{"compound": "rhombohedral Ni2Se3", "space_group": "R-3", "method": "PBEsol", "volume [Å³ per atom]": 16.6}
{"compound": "C16H20S2", "space_group": "P-1", "system": "at 4 GPa", "method": "rVV10", "volume [Å³ per atom]": 7.7}
{"compound": "orthorhombic WRuIr2O8", "space_group": "Cmm2", "system": "+1% uniaxial deformation along [100]", "method": "PBEsol", "volume [Å³ per atom]": 10.8}
{"compound": "MgIrSn2", "space_group": "Cmcm", "method": "vdW-DF2", "volume [Å³ per atom]": 23.0}